Calculated properties

Q: What does DFT (r2SCAN) give for Li3AgI4 (I-42m)?
A: The volume is 33.5 Å³/atom.

Task: estimate the DSH result for InAl2P3 (No. 119) (+1% [001] uniaxial strain).
Answer: theoretical band gap 2.32 eV